Simulation summary

| Compound | Symmetry | Case | measured | Theory | CBM depth below vacuum [eV] |
|---|---|---|---|---|---|
| Ge3Si2C | Cm | (010) surface, 7.2 Å film | - | r²SCAN | 4.69 |
| Sc2InN3 | C2/m | (100) surface, 9.6 Å film | - | GGA-PBEsol | 3.86 |
| Ga3Al2Sb5 | R3m | (11-20) surface, 8.7 Å film | - | GGA-PBE | 4.04 |
| GeO8SnTi2 (001) | Immm | 9.8 Å thick | - | GGA-PBEsol | 5.81 |
| YNbO4 | P21 | (100) surface, 10.2 Å film | - | HSE06+D3(BJ)-ATM | 3.67 |
| ReS8V3 | - | sheet | - | rev-vdW-DF2 | 5.98 |
| AlGa3N2P2 (010) | Cm | 3.5 Å thick | - | GGA-PBEsol | 3.36 |
| rock-salt potassium chloride (110) | Fm-3m | 8.8 Å thick | KCl (Fm-3m): electron affinity = 0.413 eV | r²SCAN | 0.95 |